DFT results

A C atom (in C3H7AlO; bonded to 3 H and C; one of 2 alike) of the adsorbed product of the step O-H* + O-AlMe(OiPr)* → (O)2Al(OiPr)* + CH4 (earlier: AlMe2(OiPr) monomer binds at O-H and loses Me as CH4) on amorphous SiO2 with 4.1 OH per nm² (coverage 0.69 per nm²) was studied in HSE06 ΔSCF on r2SCAN+rVV10 geometries (remark: not checked against measurements; one small patch, and a learned potential made the glass; the surface is metastable, as it has a lower form; the product may have lower forms), where its shift in carbon 1s binding energy from that of carbon bonded to 3 H and one C in gaseous dimethylaluminium isopropoxide equals 0.43 eV.
A C atom (in C2H5; bonded to 2 H and C, and to 2 Mo of the surface) of reacted AlEt3 (split into C4H10Al (on O) and C2H5 (on Mo)) on Mo(110), with half a layer of O in threefold hollows (2×1) (coverage 0.89 per nm²) was studied in RPBE ΔSCF on r2SCAN+rVV10 geometries (remark: not checked against measurements; other products may be lower), where its core-level C 1s binding-energy shift (relative to C bonded to 2 H, C and Al in gaseous AlEt3, after adding the adsorbate-free surface's work function) equals -0.81 eV.